DFT results

Cu1 Ir1 Ti2 Zr2 in Pmm2, 2 + 2 superlattice
functional: r²SCAN
average distance from Zr to its 14 nearest neighbors: 3.071 Å

ZrTiNb4Cd2 in Pmmm, 2 + 2 superlattice
functional: r²SCAN
average distance from Zr to its 14 nearest neighbors: 3.103 Å